DFT results

tetragonal Ta2Pd (P4/nmm), [001], [100] shear strain component = +1.5% by HSE06 → N(E) within ~0.2 eV of EF 0.651 states/eV per atom, energy relative to the unstrained structure 1.181 meV/atom, shear component of the stress tensor 1.468 GPa
monoclinic Cu2CdSnS2Se2 (C2) by HSE06 → mean atomic volume 23.1 Å³ per atom